Computed values

At the DD-PBE0 on HSE06 geometries level, the (N_{i} + N_{i}) complex in GaN (charge +1, spin 1/2, about C1 symmetry, nucleus: Ga with 4 N at 1.91 to 1.96 Å, 2.45 Å from the atom with the most spin) (remark: the isotropic part lacks core polarization) shows an A_iso(⁶⁹Ga) of 38.2 MHz and a ⁶⁹Ga anisotropic hyperfine parameter b (A∥ = a + 2b) of 2.99 MHz.
According to PBEsol on HSE06 geometries, the (Ge_{Ga} + v_{Ga}) complex in beta-Ga2O3 (charge 0, spin 1, on the Ga site with 4 O at a mean 1.84 Å and the Ga site with 4 O at a mean 1.84 Å, about C2h symmetry, nucleus: Ga with 4 O at 1.83 to 1.88 Å, 3.25 Å from the atom with the most spin, mean of 4 alike) (remark: the isotropic part lacks core polarization) has an A_iso(⁶⁹Ga) of -2.48 MHz and a ⁶⁹Ga anisotropic hyperfine parameter b (A∥ = a + 2b) of 0.19 MHz.